According to r2SCAN+U, a neutral O vacancy in Co3O4 (Fd-3m) (O-rich) has a formation energy of 4.58 eV.